Simulation summary

Task: estimate the vdW-DF3-opt2 result for trigonal CaBaN [P$\bar{3}$m1].
Answer: net magnetic moment μ 0.0 Bohr magnetons per atom